Calculated properties

| Compound | Space group | Case | Theory | Remark | Result |
|---|---|---|---|---|---|
| RbLiTe | P4/nmm, tetragonal | H_i⁰ center, 48-atom cell, μ_i = μ_i(pure element) | AM05 | doubtful: it includes the strain energy of another functional's geometry | E_f 1.95 eV |
| Sn3GeO5 | P21, monoclinic | V_Sn⁰ center (site 3 of 3), 36 atoms/cell | optB86b-vdW | - | calculated maximum gap around the Fermi energy 1.426 eV; calculated electronic gap between occupied and empty levels 1.426 eV |
| AuCu4Sn3 | Pmm2, orthorhombic | - | DFT-r2SCAN | - | unit-cell edge length a 4.167 Å; unit cell dimension b 5.006 Å; c 6.915 Å |
| ordered Mg0.2Cd0.4Zn0.4O | Cm, monoclinic | Mg_i⁰ center, 30-atom cell, μ_i = μ_i(pure element) | DFT-PBEsol | - | E_f -0.18 eV |
| Ag4CuIn | Cm | neutral In vacancy (12-fold site), 36-atom cell, from the pure elements | DFT-HSE06 | doubtful: it includes the strain energy of another functional's geometry | E_f 0.50 eV |
| Hf2Zr2N3 | P-1, triclinic | C_N center (next to 2 Hf and 4 Zr), substituted fraction x = 1/12 | DFT-r2SCAN | - | ΔE_sub 1.52 eV |
| YLuO3 | R-3, rhombohedral | - | DFT-PBEsol | without LO-TO splitting | highest Γ-point phonon frequency 590 1/cm |
| WPt2Ge3 | Pmc21, orthorhombic | - | DFT (LDA) | - | calculated E_g 0.00 eV |
| MoPd2 | R-3m, rhombohedral | (0001) surface plane, 6.7 Å thick film | rVV10 | - | γ_surf 1.34 J m⁻² |
| Ba4CaZn | P4/mmm, tetragonal | (101) surface plane, 8.0 Å thick film | DFT-r2SCAN | - | WF 2.37 eV |
| Nb3Fe7CoAl | P3m1, trigonal | Al_Fe⁰ center (next to 6 Fe), 36 atoms/cell | r²SCAN+rVV10 | not the ground state | density of states within about 0.4 eV of the Fermi energy 0.759 states/eV per atom; DOS spin polarization near E_F 19.14 %; total spin moment m_s of the cell 46 μ_B; largest local spin magnetic moment μ_spin 2.544 μ_B |
| GdBiO4 | P21/c | - | DFT-r2SCAN | without LO-TO splitting | highest Γ-point phonon frequency 660 1/cm |